{"formula": "Ga2AsP(100) [zincblende (110)] on Cu2CdGeSe4(001)", "xc": "r2SCAN+rVV10 with HSE06 band edges", "E_v(Ga2AsP) - E_v(Cu2CdGeSe4) [eV]": -0.46, "E_c(Ga2AsP) - E_c(Cu2CdGeSe4) [eV]": 0.47}
{"formula": "CaO(100) on Sc2O3(100)", "xc": "r2SCAN+rVV10 with HSE06 band edges", "E_v(CaO) - E_v(Sc2O3) [eV]": 0.69, "E_c(CaO) - E_c(Sc2O3) [eV]": 0.32}
{"formula": "Ag2ZnSnS4(001) on AgTcO4(001)", "xc": "r2SCAN+rVV10 with HSE06 band edges", "E_v(Ag2ZnSnS4) - E_v(AgTcO4) [eV]": 1.72, "E_c(Ag2ZnSnS4) - E_c(AgTcO4) [eV]": 0.53}
{"formula": "NiO(100) on PbSe(100)", "xc": "r2SCAN+rVV10 with HSE06 band edges", "E_v(NiO) - E_v(PbSe) [eV]": -1.03}
{"formula": "CsF(100) on Y2O3(110)", "xc": "r2SCAN+rVV10 with HSE06 band edges", "E_v(CsF) - E_v(Y2O3) [eV]": -2.13, "E_c(CsF) - E_c(Y2O3) [eV]": -0.46}
{"formula": "P-1 HfZrO4(001) [baddeleyite (001)] on Pnma SrCaGe(001)", "xc": "r2SCAN+rVV10 with HSE06 band edges", "E_v(HfZrO4) - E_v(SrCaGe) [eV]": -4.07, "E_c(HfZrO4) - E_c(SrCaGe) [eV]": 0.44}
{"formula": "BaZrN2(001) on TiO2(100) [P4_2/mnm]", "xc": "r2SCAN+rVV10 with HSE06 band edges", "E_v(BaZrN2) - E_v(TiO2) [eV]": 2.70, "E_c(BaZrN2) - E_c(TiO2) [eV]": 1.31}
{"formula": "P-4m2 Si3Ge(112) [diamond structure (110)] on F-43m SiGe(110)", "xc": "r2SCAN+rVV10", "remark": "not checked against measurements", "E_v(Si3Ge) - E_v(SiGe) [eV]": -0.18, "E_c(Si3Ge) - E_c(SiGe) [eV]": -0.41}
{"formula": "CdSnAs2(101) on monoclinic Al2O3(100)", "xc": "r2SCAN+rVV10 with HSE06 band edges", "E_v(CdSnAs2) - E_v(Al2O3) [eV]": 2.92, "E_c(CdSnAs2) - E_c(Al2O3) [eV]": -3.53}
{"formula": "ZnO(11-20) on InVO4(011)", "xc": "r2SCAN+rVV10 with HSE06 band edges", "E_v(ZnO) - E_v(InVO4) [eV]": 1.13, "E_c(ZnO) - E_c(InVO4) [eV]": -1.00}
{"formula": "cubic GeTe(110) on trigonal SiO2(01-11)", "xc": "r2SCAN+rVV10 with HSE06 band edges", "E_v(GeTe) - E_v(SiO2) [eV]": 4.34, "E_c(GeTe) - E_c(SiO2) [eV]": -3.25}
{"formula": "SrTiO3(110) on Pb3O4(100)", "xc": "r2SCAN+rVV10 with HSE06 band edges", "E_v(SrTiO3) - E_v(Pb3O4) [eV]": -0.66, "E_c(SrTiO3) - E_c(Pb3O4) [eV]": 0.94}